First-principles data

layered hexagonal (held flat) GaN with Zn on 16.7% of the cation sites and Zr on 16.7% of the cation sites, clamped to the wurtzite phase's (0001) plane at +2% biaxial strain, one quasi-random Ga32Zn8Zr8N48 cell | DFT (r2SCAN) (remark: not checked against measurements) | energy relative to the wurtzite film 281.2 meV per formula unit
single Mg-for-Si substitution 5.0 Å under the mixed Si–Ti termination of TiSi(210), unit-cell axes b < c < a | BEEF-vdW on rescaled rev-vdW-DF2 geometries (remark: the same calculation in rev-vdW-DF2 missed its lab check on pure metals) | substitution energy (Mg taken from solid Mg, Si returned to solid Si) 2.67 eV